Calculated properties

formula	system	theory	center-to-ligand Te-S separation [Å]	bond angle ∠(S–Te–S) [deg]
gaseous Te(SH)2	name: bis(sulfanyl)tellurium	ωB97X-D3(BJ)	2.358	102